amorphous SiO2 surface at a coverage of 4.1 OH per nm², C atom (in a molecule with no bond to the surface; bonded to 3 C and Ru; one of 3 alike) of intact adsorbed (2,4-dimethylpentadienyl)(ethylcyclopentadienyl)ruthenium, θ = 0.69 nm⁻² / r2SCAN ΔSCF on r2SCAN+rVV10 geometries (remark: its lab check passed, but had no case like this; one small patch, and a learned potential made the glass; the surface is metastable, as it has a lower form) / core-level C 1s binding energy (from the vacuum level of the adsorbate-free surface, calibrated to one measured line): 290.39 eV
O-covered Mo(110) (0.50 ML, threefold sites, 2×1), C atom (in C9H17N2Zr; bonded to H, 2 C and Zr; one of 5 alike) of reacted ZrCp(NMe2)3 (split into C9H17N2Zr (on Mo and O) and C2H6N (on Mo)), θ = 0.89 nm⁻² / r2SCAN ΔSCF on r2SCAN+rVV10 geometries (remark: its lab check passed, but had no case like this; other products may be lower) / core-level C 1s binding energy (from the Fermi level, calibrated to one measured line): 284.90 eV
(0001) surface of β-Si3N4 with NH2 and NH coverages of 6.0 and 6.0 nm⁻², C atom (in C10H24MoN3; bonded to 3 H and C; one of 6 alike) of the adsorbed product of the step N-H* + Mo(NtBu)2(NMe2)2 → N-Mo(NtBu)2(NMe2)* + HNMe2, θ = 0.67 nm⁻² / PBEsol ΔSCF on r2SCAN+rVV10 geometries (remark: its lab check passed, but had no case like this; the product may have lower forms) / core-level C 1s binding energy (from the vacuum level of the adsorbate-free surface, calibrated to one measured line): 289.15 eV
hydroxylated m-HfO2(001) at a bridging OH coverage of 7.6 nm⁻², C atom (in C6H17HfN2O; bonded to 3 H and C; one of 2 alike) of the adsorbed product of the step O-Hf(NEtMe)3* + H2O → O-Hf(NEtMe)2(OH)* + HNEtMe (earlier: Hf(NEtMe)4 binds at O-H and loses NEtMe as HNEtMe), θ = 0.95 nm⁻² / PBEsol ΔSCF on r2SCAN+rVV10 geometries (remark: its lab check passed, but had no case like this; the product may have lower forms) / core-level C 1s binding energy (from the vacuum level of the adsorbate-free surface, calibrated to one measured line): 289.53 eV
pristine Ru(0001), C atom (in CO; bonded to O, and to Ru of the surface; one of 2 alike) of the adsorbed product of the step W(CO)5* → W(CO)4* + CO* (earlier: W(CO)6 dissociates at its bond to CO), θ = 0.99 nm⁻² / PBEsol ΔSCF on r2SCAN+rVV10 geometries (remark: its lab check passed, but had no case like this; the product may have lower forms) / core-level C 1s binding energy (from the Fermi level, calibrated to one measured line): 285.62 eV
bare RuAl (110) substrate, C atom (bonded to 2 H and 2 C; one of 2 alike) of intact adsorbed (benzene)(1,3-cyclohexadiene)ruthenium, θ = 1.00 nm⁻² / RPBE ΔSCF on r2SCAN+rVV10 geometries (remark: its lab check passed, but had no case like this; partly dissociated, with a bond stretched by over 18%; at best metastable, as a reacted form is lower; the hole is probably overscreened in this small cell; a charge-transfer final state, so the main line may lie higher) / core-level C 1s binding energy (from the Fermi level, calibrated to one measured line): 285.50 eV
bare cubic TaN(100), distorted, C atom (bonded to O and Mo, and to 2 Ta of the surface; one of 2 alike) of intact adsorbed Mo(CO)6, coverage 0.65 per nm² / PBEsol ΔSCF on r2SCAN+rVV10 geometries (remark: its lab check passed, but had no case like this; the thin slab distorts; the surface is metastable, as it has a lower form; the slab is probably too thin, so it may be 0.4 eV off) / core-level C 1s binding energy (from the Fermi level, calibrated to one measured line): 284.60 eV
bare (001) surface of C54-TiSi2, C atom (bonded to 2 H and 2 C) of intact adsorbed EtCOOH, θ = 0.64 nm⁻² / RPBE ΔSCF on r2SCAN+rVV10 geometries (remark: its lab check passed, but had no case like this; the thin slab distorts; the surface is metastable, as it has a lower form; a bond of the surface opens) / core-level C 1s binding energy (from the Fermi level, calibrated to one measured line): 285.68 eV
Si(100)-(2×1):H,OH with one of each on every dimer and all OH along the same edge of the row, C atom (in C11H24N3Zr; bonded to H, 2 C and Zr; one of 5 alike) of reacted ZrCp(NMe2)3 (turned into C11H24N3Zr (with H from the slab, on O)), θ = 0.85 nm⁻² / PBEsol ΔSCF on r2SCAN+rVV10 geometries (remark: its lab check passed, but had no case like this; other products may be lower) / core-level C 1s binding energy (from the vacuum level of the adsorbate-free surface, calibrated to one measured line): 289.51 eV
uncovered (111) face of CoSi2 with a terminal silicon–cobalt–silicon trilayer, C atom (bonded to H, 2 C and Hf; one of 5 alike) of intact adsorbed HfCp(NMe2)3, θ = 0.91 nm⁻² / RPBE ΔSCF on r2SCAN+rVV10 geometries (remark: its lab check passed, but had no case like this; the hole is probably overscreened in this small cell; a charge-transfer final state, so the main line may lie higher) / core-level C 1s binding energy (from the Fermi level, calibrated to one measured line): 285.14 eV
gaseous N,N'-diisopropylacetamidine (HiPr-amd), C atom (bonded to 3 H and C; C-C 1.53 Å; one of 2 alike), isolated, in vacuum / r2SCAN ΔSCF on r2SCAN+rVV10 geometries / core-level C 1s binding energy (from the vacuum level, calibrated to one measured line): 290.09 eV / core-level C 1s binding-energy shift (relative to C bonded to 4 H in gaseous CH4): -0.75 eV / initial-state part of the C 1s shift (relative to C bonded to 4 H in gaseous CH4): 0.03 eV / final-state (screening) part of the C 1s shift (relative to C bonded to 4 H in gaseous CH4): -0.78 eV
pristine Rh(111), C atom (in C2H5Zn; bonded to 2 H, C and Zn) of reacted ZnEt2 (split into C2H5Zn (on Rh) and C2H5 (on Rh)), θ = 1.01 nm⁻² / r2SCAN ΔSCF on r2SCAN+rVV10 geometries (remark: its lab check passed, but had no case like this; other products may be lower; a charge-transfer final state, so the main line may lie higher) / core-level C 1s binding energy (from the Fermi level, calibrated to one measured line): 282.99 eV
clean NiSi(010) surface (indexed in Pnma with b as the shortest axis), C atom (in C2H6ClSi; bonded to 3 H and Si; one of 2 alike) of reacted SiMe2Cl2 (split into C2H6ClSi (on Ni and Si) and Cl (on Si)), θ = 0.89 nm⁻² / r2SCAN ΔSCF on r2SCAN+rVV10 geometries (remark: its lab check passed, but had no case like this; the thin slab distorts; the surface is metastable, as it has a lower form; other products may be lower) / core-level C 1s binding energy (from the Fermi level, calibrated to one measured line): 284.12 eV
(0001)-oriented α-Al2O3 with its surface hydroxylated to 15.3 bridging OH per nm², C atom (in a molecule with no bond to the surface; bonded to 3 H and C) of intact adsorbed EtOH, θ = 0.73 nm⁻² / PBEsol ΔSCF on r2SCAN+rVV10 geometries / core-level C 1s binding energy (from the vacuum level of the adsorbate-free surface, calibrated to one measured line): 289.74 eV
clean amorphous InGaZnO4 surface, C atom (in C6H15O3Si; bonded to 3 H and C; one of 3 alike) of reacted Si(OEt)4 (split into C6H15O3Si (on O and Zn) and C2H5O (on Zn)), θ = 0.86 nm⁻² / r2SCAN ΔSCF on r2SCAN+rVV10 geometries (remark: its lab check passed, but had no case like this; one small patch, and a learned potential made the glass; other products may be lower) / core-level C 1s binding energy (from the vacuum level of the adsorbate-free surface, calibrated to one measured line): 290.48 eV
pristine Co(0001), C atom (in C6H5S; bonded to 2 C and S, and to Co of the surface) of reacted PhSH (split into C6H5S (on Co) and H (on Co)), θ = 1.19 nm⁻² / r2SCAN ΔSCF on r2SCAN+rVV10 geometries (remark: its lab check passed, but had no case like this; other products may be lower) / core-level C 1s binding energy (from the Fermi level, calibrated to one measured line): 284.65 eV
pristine W(110), C atom (in C6H15O3Si; bonded to 2 H, O and C; C-O 1.44 Å, C-C 1.51 Å; one of 2 alike) of reacted Si(OEt)4 (split into C6H15O3Si (on W) and C2H5O (on W)), θ = 0.88 nm⁻² / RPBE ΔSCF on r2SCAN+rVV10 geometries (remark: its lab check passed, but had no case like this; other products may be lower) / core-level C 1s binding energy (from the Fermi level, calibrated to one measured line): 286.25 eV
bare Ir(111), C atom (in CO; bonded to O, and to 3 Ir of the surface) of the adsorbed product of the step CoCp(CO)2 → Co(C5H5)(CO)* + CO*, coverage 0.98 per nm² / r2SCAN ΔSCF on r2SCAN+rVV10 geometries (remark: its lab check passed, but had no case like this; the product may have lower forms) / core-level C 1s binding energy (from the Fermi level, calibrated to one measured line): 285.48 eV
dimerized Ge(100) (2×1) with a monolayer of H, one on each dimer atom, C atom (in C6H18HfN3; bonded to 3 H and N; one of 6 alike) of the adsorbed product of the step Ge-H* + Hf(NMe2)4 → Ge-Hf(NMe2)3* + HNMe2, θ = 0.78 nm⁻² / HSE06 ΔSCF on r2SCAN+rVV10 geometries (remark: its lab check passed, but had no case like this; the product may have lower forms) / core-level C 1s binding energy (from the vacuum level of the adsorbate-free surface, calibrated to one measured line): 290.89 eV
gaseous tris(dimethylamino)arsine (As(NMe2)3), C atom (bonded to 3 H and N; one of 6 alike), isolated, in vacuum / r2SCAN ΔSCF on r2SCAN+rVV10 geometries (remark: its lab check passed, but lacked some of these elements) / core-level C 1s binding energy (from the vacuum level, calibrated to one measured line): 290.90 eV / core-level C 1s binding-energy shift (relative to C bonded to 4 H in gaseous CH4): 0.05 eV / initial-state part of the C 1s shift (relative to C bonded to 4 H in gaseous CH4): 0.93 eV / final-state (screening) part of the C 1s shift (relative to C bonded to 4 H in gaseous CH4): -0.88 eV
O-terminated TiN(111) (1 ML of O on the sites of the next N layer, with H on one third of the O atoms), C atom (in C4H8O; bonded to H, C and O, and to O of the surface) of reacted butanal (turned into C4H9O2 (with OH from the slab, on Ti)), θ = 1.08 nm⁻² / r2SCAN ΔSCF on r2SCAN+rVV10 geometries (remark: its lab check passed, but had no case like this; an idealized termination; other products may be lower) / core-level C 1s binding energy (from the Fermi level, calibrated to one measured line): 287.59 eV
hydroxylated anatase TiO2(001), with 4.7 terminal OH per nm², C atom (in C5H16NSi, which has no bond to the surface; bonded to 3 H and Si; C-Si 1.86 Å) of reacted SiMe3(NMe2) (turned into C5H16NSi (with H from the slab, with no bond to the surface)), coverage 0.78 per nm² / HSE06 ΔSCF on r2SCAN+rVV10 geometries (remark: its lab check passed, but had no case like this; the real surface's full reconstruction is left out; other products may be lower) / core-level C 1s binding energy (from the vacuum level of the adsorbate-free surface, calibrated to one measured line): 291.10 eV
clean (-111) face of ZrO2 in the monoclinic phase, C atom (in C2H3O2; bonded to 3 H and C) of reacted acetic acid (split into C2H3O2 (on Zr) and H (on O)), θ = 0.75 nm⁻² / HSE06 ΔSCF on r2SCAN+rVV10 geometries (remark: its lab check passed, but had no case like this; other products may be lower) / core-level C 1s binding energy (from the vacuum level of the adsorbate-free surface, calibrated to one measured line): 290.77 eV
pristine Cu(111), C atom (bonded to 3 H and C; one of 2 alike) of intact adsorbed acetylacetone (enol), θ = 1.14 nm⁻² / RPBE ΔSCF on r2SCAN+rVV10 geometries (remark: its lab check passed, but had no case like this) / core-level C 1s binding energy (from the Fermi level, calibrated to one measured line): 284.97 eV
bare NiAl(110), C atom (bonded to 3 H and Al, and to Al of the surface) of intact adsorbed AlMe3, coverage 1.08 per nm² / r2SCAN ΔSCF on r2SCAN+rVV10 geometries (remark: its lab check passed, but had no case like this) / core-level C 1s binding energy (from the Fermi level, calibrated to one measured line): 283.36 eV
gaseous bis(acetylacetonato)zinc (Zn(acac)2), C atom (bonded to H and 2 C; one of 2 alike), isolated molecule / RPBE ΔSCF on r2SCAN+rVV10 geometries (remark: its lab check passed, but lacked some of these elements) / core-level C 1s binding energy (from the vacuum level, calibrated to one measured line): 289.54 eV / core-level C 1s binding-energy shift (relative to C bonded to 4 H in gaseous CH4): -1.30 eV
gaseous isopropoxodimethylindium (InMe2(OiPr)), C atom (bonded to 3 H and C; one of 2 alike), isolated, in vacuum / HSE06 ΔSCF on r2SCAN+rVV10 geometries (remark: its lab check passed, but lacked some of these elements) / core-level C 1s binding energy (from the vacuum level, calibrated to one measured line): 289.87 eV / core-level C 1s binding-energy shift (relative to C bonded to 4 H in gaseous CH4): -0.97 eV